compound & symmetry & system & method & remark & result \\
\hline
clean GaAs (110) & - & reaction AsH3(g) → AsH2* + H* (dissociative adsorption; AsH2 goes to the Ga atom and H to the N atom) at two bonded surface atoms (bare Ga and bare N), 1.35 nm² cell & HSE06-D3(BJ)//r²SCAN+rVV10 & not checked against measurements & adsorption energy prior to reaction, negative for binding -0.84 eV; reaction energy with the separated reactants as the zero of energy, to the product -2.01 eV \\
fluorine atom adsorbed on the (111) surface of rhodium & - & the most weakly bound atom of an adsorbed layer of 5.3 F atoms/nm² (3 per cell), with the others left on the surface, most stable site & rev-vdW-DF2 & - & F height above the topmost atoms of the clean surface 1.59 Å; nearest-neighbor F–Rh distance 2.25 Å; nearest-neighbor F–F distance between this atom and the rest of the layer 4.66 Å; Bader charge of the fluorine atom -0.60 e \\
V_O near the amorphous-Al2O3/ZnO(11-20) interface & - & 2.4 Å into the ZnO from interface 2, at a site bonded to 4 Zn & HSE06 & one site in one model; a metastable level; not converged with the cell's size; this method missed its lab check & defect transition level above the valence band of ZnO for charge +1 → +2, without lattice relaxation after the transition 0.82 eV; reorganization energy in the final charge state, q = +1 → +2 1.34 eV; offset ΔQ of the potential energy minima in the configuration coordinate diagram, +2/+1 6.2 amu^½ Å \\
RuCp2 adsorbed on bare β-Si3N4(0001) & - & coverage 0.67 per nm², intact & r²SCAN+rVV10 & partly dissociated, with a bond stretched by over 18%; the surface is metastable, as it has a lower form & largest Δr(C–H) upon adsorption 0.022 Å \\
amorphous In-Ga oxide (In:Ga = 1:2) & - & O atom (bonded to 1 In and 2 Ga; 2.40 Å from the defect) at interstitial H (charge +1; as a hydroxyl; nearest metals Ga at 2.5 Å, In at 2.6 Å, Ga at 2.6 Å, In at 2.7 Å and In at 2.9 Å) & LAK on r²SCAN geometries & such values missed their lab check; a learned potential made the glass & nuclear quadrupole coupling constant C_Q of ¹⁷O 4.02 MHz \\
Ir & Fm-3m, no. 225 & random distribution of Ta on the Ir sublattice, 5.8 per 100 lattice sites, atoms at rest, averaged over directions & PBEsol + Kubo-Greenwood & spin-orbit coupling, which is left out, would probably raise it & residual resistivity ρ0 17.0 μΩ·cm; specific residual resistivity of the defects ρ0/c 2.9 μΩ cm per % of sites \\
nickel substituting for copper at the coincidence interface between Al-terminated θ-CuAl2(001) and O-terminated α-quartz SiO2(0001) & - & one solute atom per 1.08 nm², matched at 3:5 surface cells, rotated by 15°, SiO2 strained by 3.5% and -0.4% & r2SCAN & this method missed its lab check; an idealized interface, with no sites tried inside the SiO2; the partner has distorted; the conductor would break within itself first; the fracture surfaces are metastable; the bare oxygen-rich face may have a lower form & free-surface minus interface segregation energy per solute atom (Rice-Wang, negative = embrittling), with the solute on the CuAl2 fracture surface 0.16 eV; solute-induced change in the work of separation per unit area, with the solute left on the CuAl2 fracture surface 0.02 J/m² \\
c-Si & - & Al–In defect pair (Al_Si–In_Si), net spin 0 μB at charge 0 and 1 μB at charge -1 & HISS & such values missed their lab check & vertical emission energy for radiative capture of an electron by the defect in charge state 0 0.33 eV; vertical absorption energy for exciting an electron from the defect at charge -1 to the conduction band 0.88 eV; vertical transition energy for radiative hole capture, initial charge state -1 0.53 eV; vertical optical ionization energy, hole to the valence band, initial charge state 0 1.09 eV \\
4H-SiC & - & C–vacancy defect pair (C_Si–V_Si), on the hexagonal site of Si and the quasi-cubic site of Si, net spin 2 μB at charge -2 and 1 μB at charge -3 & r2SCAN & the spin is unsure; such values missed their lab check & Franck–Condon shift dFC in charge state -2, from the geometry of charge state -3 0.27 eV; Huang–Rhys factor in charge state -2, starting from the geometry of charge state -3 3.5; ħΩ (charge -2, -2/-3 configuration coordinate) 65 meV; Franck–Condon shift dFC in charge state -3, from the geometry of charge state -2 0.30 eV; Huang–Rhys factor in charge state -3, starting from the geometry of charge state -2 3.7; ħΩ (charge -3, -2/-3 configuration coordinate) 70 meV \\
gaseous CaF & - & name: calcium monofluoride & G0W0@ωB97X-D3(BJ)//ωB97X-D3(BJ) & not checked against measurements & binding energy of occupied level 1 counted down from the HOMO, degenerate levels counted once 6.1 eV; binding energy of occupied level 2 counted down from the HOMO, degenerate levels counted once 12.5 eV; binding energy of occupied level 3 counted down from the HOMO, degenerate levels counted once 13.0 eV; binding energy of occupied level 4 counted down from the HOMO, degenerate levels counted once 33.4 eV \\
indium zinc oxide (amorphous, 1 In per 2 Zn) & - & O atom (neighbours Zn at 1.85 Å (which has 3 O), Zn at 1.97 Å (4 O), In at 2.11 Å (5 O), In at 2.46 Å (6 O)), defect-free, quenched sample 7, rearranged to a lower form, 1 eV broadening, energy scale calibrated to ZnO's measured peak & r²SCAN with half a core hole & not checked against measurements; a learned potential made the glass & oxygen K-edge photoabsorption cross section at peak 1 of 2 0.75 Mb; X-ray absorption cross-section σ at the 2nd of 2 O K-edge peaks 1.04 Mb \\
hydroxylated C-type (bixbyite) In2O3(111) with 3.4 bridging OH per square nanometre & - & etch step *In + *OH + HBr(g) → *In-Br + H2O(g) (HBr turning OH into H2O), 1.78 nm² cell & HSE06-D3(BJ)//r²SCAN+rVV10 & - & calculated pre-reaction bandgap of the thin slab with surface states 2.70 eV; highest occupied level of the slab relative to the vacuum level before reaction -6.47 eV; energy of the lowest unoccupied state of the initial slab, referenced to vacuum -3.77 eV; calculated band gap Eg of the thin slab after reaction (surface states included, any gas-phase product removed) 2.67 eV; vacuum-aligned highest occupied level of the product slab, free of gaseous products -6.72 eV; bottom of the slab's unoccupied states relative to vacuum at the end of the step, with any evolved gas removed -4.05 eV \\
amorphous In-Ga-Zn oxide (In:Ga:Zn = 10:1:1) & - & O atom (neighbours In at 2.05 Å (which has 3 O), In at 2.08 Å (5 O), In at 2.12 Å (5 O); 2.66 Å from the defect) at an O vacancy holding one H (charge 0; as H on metal; the missing O was bonded to 3 In and 1 Ga; nearest metals Ga at 1.8 Å, In at 2.3 Å, In at 2.5 Å, In at 2.8 Å and In at 3.5 Å) & r2SCAN & not checked against measurements; a learned potential made the glass; it may ionize in a larger cell; this form is never the stable one in HSE06 & isotropic component of the ¹⁷O hyperfine tensor -60.1 MHz; smallest-magnitude principal component of the oxygen-17 hyperfine interaction -45.9 MHz; ¹⁷O hyperfine tensor eigenvalue of second-largest magnitude -46.6 MHz; ¹⁷O hyperfine coupling Azz (largest-magnitude principal value) -88.0 MHz \\
monoclinic HfO2 & - & In–In defect pair (In_Hf–In_Hf), charge -1, spin 1/2, about C1 symmetry, nucleus: O with 1 Hf at 2.12 Å and 2 In at 2.19 to 2.27 Å, with the most spin & PBEsol on HSE06 geometries & this charge is never the stable one & ¹⁷O isotropic hyperfine coupling constant -21.1 MHz; axial component of the ¹⁷O hyperfine tensor, (A∥ − A_iso)/2 -82.2 MHz; ¹⁷O CQ -8.29 MHz; local spin population from Voronoi analysis 0.566 electrons \\
(001)-oriented tetragonal P4mm PbTiO3 sandwiched between SrO-terminated SrRuO3(001) (bottom) and Pd(001) (top), with the electrodes shorted & - & 17 cation planes thick, ending in TiO2, cubic perovskite SrRuO3 and fcc Pd strained to fit the film, abrupt single-domain model, polarized away from the top interface, at the interface that the polarization points away from & r²SCAN+rVV10 & not checked against measurements & d(outermost film cations–first electrode plane) 2.34 Å; rumpling of the electrode's first atomic plane 0.00 Å; net Bader charge on the half of the electrode adjacent to the interface 1.49 e/nm²; mean QTAIM charge of the outermost O atoms in the film -1.13 e; signed distance from the film's outermost cation plane to its outermost oxygen atom (outward positive) 0.25 Å \\
non-crystalline SiOCN with 11 atom % H (represented by Si40O40N18C10H14) & - & reaction Si-O + HCl → Si-Cl + H-O of one molecule with one Si-O bond, at one 1.6 Å bond picked as typical, with the attacked Si bonded to 4 O, and the leaving O to 2 Si at an angle of 142° to the bond, with the molecule beside it, before it reacts & r²SCAN+rVV10 & the glass is a bond-switching model & Bader charge on the attacked Si atom 3.25 e; q_Bader(leaving O) -1.62 e; partial charge (Bader) on the molecule's Cl -0.39 e; AIM charge on the hydrogen atom being transferred 0.38 e \\
Mo on Si's site near the interface of amorphous SiO2 on monolayer MoS2 & - & 6.9 Å into the amorphous SiO2 from interface 2, at a site bonded to 4 O, Fermi level at the VBM of monolayer MoS2, against bcc Mo and Si & r²SCAN+rVV10 & one site in one model; includes a wider rearrangement of the stack; not checked against measurements & defect formation energy in charge state -1 7.94 eV \\
H loss from adsorbed Si3H8 to give SiH3SiHSiH3* and H* on the Ni/Si termination of NiSi(111) after preadsorption of 1.7 CH2CHCH2/nm² & - & 1.16 nm² cell & RPBE//rev-vdW-DF2 & getting through the layer probably has a higher barrier & Ea of the reverse step, with the products adsorbed apart as the reference 1.54 eV; apparent activation barrier, referenced to the gas-phase reactant 0.65 eV \\
a-In–Ga–Zn–O with cation ratio In:Ga:Zn = 1:1:4 & - & Ga atom (neighbours O at 1.80, 1.81, 1.83 and 1.84 Å; nearest metal Zn at 2.99 Å), defect-free, quenched sample 5 & LAK ΔSCF on r²SCAN geometries & not checked against measurements; a learned potential made the glass & Ga 2p binding energy relative to the average for gallium in the defect-free film -0.33 eV \\
hexagonal BN & - & Be–N defect pair (Be_B–N_B), at the measured lattice, charge -1, atom: Be with 3 N at 1.54 to 1.56 Å, part of the defect & PBEsol ΔSCF on r²SCAN geometries & such values missed their lab check, which had only other elements & Be 1s core-level binding energy shift relative to substitutional Be on the B site in charge state -1 0.22 eV \\
a-In–Ga–Zn–O with cation ratio In:Ga:Zn = 3:1:1 & - & mean spectrum of 8 random O atoms, defect-free, quenched sample 6, 1 eV broadening, energy scale calibrated to ZnO's measured peak & r²SCAN with a full core hole & not checked against measurements; a learned potential made the glass & oxygen K-edge photoabsorption cross section at peak 1 of 2 1.10 Mb; X-ray absorption cross-section σ at the 2nd of 2 O K-edge peaks 0.81 Mb \\
an extra Ni atom in amorphous Y2Si2O7 & - & charge +3, Fermi level at mid-gap, mean over cells' lowest sites & DD-PBE0 on r²SCAN geometries & not checked against measurements; a learned potential made the glass & solution energy relative to a free Ni atom -0.81 eV \\
Ge4SeS3 & P-1, no. 2 & Mo incorporated on the Ge sublattice (Mo_Ge), an ordered alloy, on the 2i site with 3 S neighbours at a mean 2.44 Å & r²SCAN+rVV10 with HSE06 band edges & less sure for a partly filled d or f shell & (0/+) donor level above the valence band 0.71 eV; (0/+) donor level below the conduction band 0.90 eV \\
pristine (10-10) face of AlN & - & ordered monolayer of the carboxylic acid C7H5F9O2 (R-COOH → RCOO* + H*, R = 1H,1H,2H,2H-perfluorohexyl, H* on a surface anion), 2.16 molecules per nm², 1 per cell & rev-vdW-DF2 & not checked against measurements & grafting energy per molecule from the vapour onto the ungrafted surface (favourable when negative) -5.08 eV; area-normalized reaction energy with respect to the uncoated substrate and the vapor (negative values favorable) -11.0 eV/nm² \\
a-In–Ga–Zn–O with cation ratio In:Ga:Zn = 5:1:6 & - & In atom (bonded to 5 O; 2.85 Å from the defect) at interstitial H (charge +1; as a hydroxyl; nearest metals Ga at 2.6 Å, In at 2.7 Å, In at 2.8 Å, In at 2.9 Å and Zn at 3.3 Å) & LAK on r²SCAN geometries & such values missed their lab check, which had only other elements; a learned potential made the glass & nuclear quadrupole interaction constant C_Q(¹¹⁵In) 125 MHz \\
the gas-phase reaction Mo(N(CH3)2)4 + Si(NH2)4 → Mo(N(CH3)2)3(NH2) + Si(NH2)3(N(CH3)2) & - & second reactant: a molecular model of an amino group; surface modeled: silicon nitride & PW6B95-D3(BJ)//ωB97X-D3(BJ) & not checked against measurements; DFT didn't confirm the whole path & ΔHTS (298 K, singlet, step 1 of 2, vs. separated reactants) 11.2 kJ mol⁻¹ \\
surface-hydroxylated (0001) α-Al2O3 (areal density of bridging OH = 15.3 nm⁻²) & - & C atom (in C4FeO4; bonded to O and Fe; C-O 1.15 Å, C-Fe 1.75 Å; one of 2 alike) of the adsorbed product of the step Fe(CO)5 → Fe(CO)4* + CO, coverage 0.73 per nm² & r²SCAN on r²SCAN+rVV10 geometries & the product may have lower forms; less sure, as electrons probably drifted into a level that the hole pulls down & Bader charge of C with the core hole (hole charge included) 0.29 e; increase in the adsorbate's Bader electron population with the core hole (an overestimate of the charge transfer) 0.17 \\
indium gallium oxide (amorphous, 2 In per 1 Ga) & - & O atom (bonded to 2 In and 1 Ga; 3.20 Å from the defect) at interstitial H (charge +1; as a hydroxyl; nearest metals In at 2.5 Å, In at 2.6 Å, In at 2.8 Å, Ga at 2.9 Å and In at 3.0 Å) & LAK on r²SCAN geometries & such values missed their lab check; a learned potential made the glass; includes a lasting rearrangement of the glass & nuclear quadrupole coupling constant C_Q of ¹⁷O 3.21 MHz \\
gaseous TeH(SMe) & - & name: hydrido(methanethiolato)tellurium & binary-encounter-Bethe (BEB) theory on G0W0 levels//ωB97X-D3(BJ) & not checked against measurements & electron ionization (EI) cross-section peak energy 58 eV \\
Os & P6_3/mmc, no. 194 & vacancy-assisted Sb migration, on Os's site, paired with a vacancy of Os & r2SCAN & this method missed its lab check on differences between solutes & activation energy of diffusion with equilibrium vacancies 5.78 eV; extrinsic diffusion activation energy (fixed vacancy concentration) 2.51 eV \\
gallium zinc oxide (amorphous, 1 Ga per 1 Zn) & - & O atom (of a hydroxyl; neighbours Ga at 1.83 Å (which has 4 O), Zn at 2.00 Å (4 O); H at 1.035 Å; 1.04 Å from the defect) at interstitial H (charge +1; as a hydroxyl; nearest metals Ga at 2.3 Å, Zn at 2.3 Å, Ga at 2.4 Å, Ga at 2.6 Å and Zn at 2.8 Å), 1 eV broadening, energy scale calibrated to ZnO's measured peak & LAK with a full core hole on r²SCAN geometries & such values missed their lab check; a learned potential made the glass & oxygen K-edge XAS onset (0.25 Mb cross-section threshold) 533.60 eV; E_centroid (O K-edge XAS, 528–548 eV) 539.74 eV; energy of the absorption maximum in the single-peaked O K-edge spectrum 540.3 eV \\
Al2SbAs & P-4m2, no. 115 & Mo interstitial (Mo_i), an ordered alloy & HSE06 & a lower state may be missing; spin-orbit coupling matters here, and is left out; less sure for a partly filled d or f shell; a charge may not be stable; this method missed its lab check & (+/2+) double donor level above the valence band 0.16 eV; (+/2+) double donor level below the conduction band 1.18 eV \\